Simulation summary

HSE06 gives Li₂ZnBr₂Cl₂ (Cmm2) (remark: doubtful: it includes the strain energy of another functional's geometry) a mixing energy relative to Li₂ZnBr₄ and Li₂ZnCl₄ in the P4̄2m structure of 0.541 meV atom⁻¹.